Within TASK, Si on C's site near the interface of SiO2 on 4H-SiC(11-20) (0.5 Å into the 4H-SiC from interface 1, at a site bonded to 4 Si) (remark: one site in one model; the same calculation in HSE06 missed its lab check) is found to have an E(+2/0) − E_V in terms of the 4H-SiC valence band edge of 0.53 eV.